crystal & symmetry & functional & result \\
\hline
Rh$_2$Ca$_3$Si$_2$ & Pbcm & r2SCAN & mean Bader charge (Ca) 1.34 e; mean Bader charge (Rh) -1.39 e; mean Bader charge (Si) -0.63 e \\
PtPdCo$_2$ & Cmmm & r2SCAN & volume 13 Å³/atom \\
PtRh$_6$Cr$_2$ & C2/m & r2SCAN & states at the Fermi level per eV per atom of its element (Cr 3d) 0.94; states at the Fermi level per eV per atom of its element (Rh 4d) 1.02; states at the Fermi level per eV per atom of its element (Pt 5d) 0.84 \\
KZn2(HPO4)(PO4) & P-1 & r2SCAN & elastic constant (C44) 20.4 GPa; elastic constant (C55) 17.7 GPa; elastic constant (C66) 14.1 GPa; elastic constant (C14) 3.1 GPa; elastic constant (C15) -7.0 GPa; elastic constant (C16) 1.1 GPa \\
SnIrRuZr & I$\bar{4}$m2 & r2SCAN & reflectance (450 nm) 52 %; reflectance (550 nm) 49 %; reflectance (633 nm) 47 %; reflectance (650 nm) 47 % \\
Ba$_6$PoO$_8$ & Fm$\bar{3}$m & r2SCAN & mean Bader basin volume (Ba) 25.8 Å³; mean Bader basin volume (Po) 16.5 Å³; mean Bader basin volume (O) 18.0 Å³ \\
In$_2$MgTe$_4$ & I$\bar{4}$ & r²SCAN with spin–orbit coupling & valence split off energy 0.78 eV; valence spin splitting 0.00 meV; valence spin splitting coefficient α 0.19 eV Å; conduction spin splitting 0.00 meV; conduction spin splitting coefficient α 0.18 eV Å \\
Rh$_3$LaGeB & Cmcm & r2SCAN & unscreened plasma energy of free electrons 2.53 eV; least unscreened plasma energy over polarisations 2.12 eV; lowest plasmon 11.68 eV; sunlight absorbed by an opaque piece 49 %; daylight through a 10 nm film 26 %; width of hyperbolic range 0.00 eV \\
NbTl$_2$RbBr$_8$ & P2/m & r²SCAN+rVV10 & hole mass (along c) 0.48 m_e; hole mass (along b) 0.82 m_e; hole mass (normal to the bc plane) 8.7 m_e \\
In$_3$Pt$_5$ & Cmmm & r2SCAN & volume 17 Å³/atom \\
Rh$_2$MgB$_2$ & Fddd & r2SCAN & reflectance (450 nm) 47 %; reflectance (550 nm) 48 %; reflectance (633 nm) 52 %; reflectance (650 nm) 51 % \\
PbSbO$_2$I & Cmcm & r2SCAN & electron density of states mass 0.37 m_e; effective density of conduction states at 300 K 5.6e+18 per cm³; distance to the next conduction band 0.11 eV; hole mass 1.0 m_e; hole density of states mass 3.2 m_e; effective density of valence states at 300 K 1.4e+20 per cm³ \\